Simulation summary

r²SCAN+rVV10 gives monoclinic Ni4GaGeSi2 (Pm) a total magnetic moment per atom of 0.00 μB per atom.

r2SCAN meta-GGA gives an interstitial H atom in triclinic Mg21Ta10N30 (P-1) a relaxation volume of one H interstitial of 0.1 Å3 and a Δμ_tot of the cell upon incorporation of a single H atom of 0.00 μB.